Simulation summary

r2SCAN+rVV10 predicts that LiNpSb2 (P4/nmm) has a formation energy of -0.78 eV/atom.